rev-vdW-DF2 run on Nb(CH₃)₂(a) → Nb(CH₂)(CH₃)(a) + H(a) on the Si-terminated (101̄2) face of NbSi₂ (remark: this method missed its lab check; a bond is so stretched that an adsorbate may be little more than its pieces) finished: activation energy from the adsorbed reactant = 0.85 eV